First-principles data

orthorhombic Hf$_{3}$CP$_{2}$ in Immm / DFT (r2SCAN) (remark: without LO-TO splitting) / highest Γ-point phonon frequency 511 cm^-1